Calculated properties

rock-salt CaS (Fm-3m) was studied in r2SCAN, where its heat of formation equals -2.46 eV atom⁻¹. Measurements on it find a formation enthalpy of -482 kJ/mol (cubic).